Computed values

With r2SCAN+rVV10, we obtain for the reaction Si-H* + Hf(NMe2)4 → Si-NMe2* + HfH(NMe2)3 (Hf(NMe2)4 = tetrakis(dimethylamido)hafnium) on (0001)-oriented β-Si3N4 surface exposing 6.0 Si-H sites/nm² and 6.0 NH sites/nm² (1.50 nm² supercell) a dTS(Si–N) of the bond formed in the reaction of 1.91 angstrom, a dTS(Hf–H) of the bond formed in the reaction of 2.02 angstrom, a Si–H separation at the saddle point for the bond that breaks of 2.27 angstrom and a lower bound on the saddle-point imaginary frequency of 181 1/cm.